| Compound | System | Theory | Remark | Substitution energy (Hf taken from solid Hf, Si returned to solid Si) [eV] | Segregation energy (from the like site 5.1 Å deep, negative if this site is favored) [eV] |
|---|---|---|---|---|---|
| hafnium incorporated at one Si lattice site 1.9 Å beneath the PtSi(011) surface (Si-terminated) | axes b < a < c | rev-vdW-DF2 | this method missed its lab check on pure metals | 0.26 | 0.08 |